DFT results

CsIO3 (cesium iodate) (space group R3m, No. 160) (-2.4% equibiaxial strain in (0001), other strain components zero) was studied in PBEsol, where its lowest optical phonon at the zone centre (negative if imaginary) equals 87.67 cm⁻¹.
S5Se3Sn2Ti2 (space group P3m1, No. 156) was studied in PET-OMat-S+D3(BJ) (machine-learned potential), where its lowest optical phonon at the zone centre (negative if imaginary) equals 17.45 cm⁻¹.
Au3Ca2In2Pd (space group P3m1, No. 156) was studied in PBEsol, where its lowest optical phonon at the zone centre (negative if imaginary) equals 50.94 cm⁻¹.
Ta5W4Mo (space group P4/mmm) was studied in HSE06, where its lowest optical phonon at the zone centre (negative if imaginary) equals 31.90 cm⁻¹.
Al2As4GaIn5N4 (space group Pm, No. 6) was studied in PET-MAD-S 1.6 (machine-learned potential), where its lowest optical phonon at the zone centre (negative if imaginary) equals 39.47 cm⁻¹.
AlGaPSb (space group P2/m, No. 10) was studied in PET-OMAD-S (machine-learned potential), where its lowest optical phonon at the zone centre (negative if imaginary) equals 16.19 cm⁻¹.
SbPOCl8 (space group Pnma) was studied in HSE06+D3(BJ), where its lowest optical phonon at the zone centre (negative if imaginary) equals 11.61 cm⁻¹.
Within PET-OMat-S (machine-learned potential), Cu2InRhSc4 (space group R-3m, No. 166) is found to have a lowest optical phonon at the zone centre (negative if imaginary) of 64.24 cm⁻¹.